Ga2AlP3 [I-4m2], +1% biaxial strain in the (001) plane by r²SCAN → average volume per atom 21 Å3/atom
SnRuMg [Pmmm] by HSE → average volume per atom 20 Å3/atom
PtTa [P4/mmm] by PET-OMAD-S (machine-learned potential) → average volume per atom 16 Å3/atom
ZnRh2Ti [Fm-3m] by revTPSS → average volume per atom 14 Å3/atom